Crystal & Symmetry & Theory & Largest ω$_{LO}$ among the polar modes [cm-1] \\
\hline
V4Co5As5 & I-4 & r²SCAN & 380 \\